First-principles data

## low quartz (silica), S-on-O substitution next to a Zr-on-Si substitution, charge 0
r2SCAN results
Bader charge of O (one atom 4.1 Å from the defect's centre): -1.62 e
Bader charge of Si (one atom 5.0 Å from the defect's centre): 3.23 e

## HfO2(-111) (monoclinic, hydroxylated, 2.3 terminal OH nm⁻² + 2.3 bridging OH nm⁻²), surface O atom (bonded to 2 Hf, and to Hf of the adsorbate; accepting an H bond from O; 0.6 Å below the adsorbate-free surface's top heavy atom) beside intact adsorbed HfBr4, coverage 0.76 per nm²
r2SCAN on r2SCAN+rVV10 geometries results
remark: at best metastable, as a reacted form is lower; a bond of the surface opens
Bader charge of O (ground state): -1.29 e
Bader charge of O (with the core hole, counting its charge): -0.80 e

## α-Al2O3 [R-3c], Ge on Al's site next to interstitial O, charge -1
r2SCAN results
Bader charge of O (mean over 2 atoms 1.1 Å from the defect's centre): -1.52 e
Bader charge of Al (one atom 1.9 Å from the defect's centre): 2.53 e
Bader charge of Al (one atom 2.3 Å from the defect's centre): 2.51 e
Bader charge of Al (one atom 2.4 Å from the defect's centre): 2.52 e
Bader charge of O (mean over 2 atoms 2.4 Å from the defect's centre): -1.56 e
Bader charge of O (one atom 2.6 Å from the defect's centre): -1.55 e